Simulation summary

YWN3 (C2/c) was studied in a learned potential, at 300 K with vibrations, on a structure that the potential relaxed and DFT didn't, where its vibrationally corrected equilibrium volume at 300 K (machine learning interatomic potential) equals 14.70 A^3/atom.